{"formula": "bare TiN(100)", "case": "Br atom (bonded to Ti, and to Ti of the surface; one of 4 alike) of intact adsorbed TiBr4, coverage 0.86 per nm²", "xc": "r2SCAN ΔSCF on r2SCAN+rVV10 geometries", "remark": "its lab check passed, but had no case like this", "Br 3d5/2 core-level binding energy relative to EF (calibrated against one experimental peak) [eV]": 69.46}
{"formula": "clean surface of Al2O3 in the amorphous phase", "case": "Br atom (bonded to Al of the surface) of reacted HBr (split into Br (on Al) and H (on O)), at a coverage of 0.90/nm²", "xc": "HSE06 ΔSCF on r2SCAN+rVV10 geometries", "remark": "its lab check passed, but had no case like this; one small patch, and a learned potential made the glass; other products may be lower", "binding energy Eb of the bromine 3d5/2 level with respect to the vacuum level of the surface without adsorbates (calibrated to one measured line) [eV]": 74.62}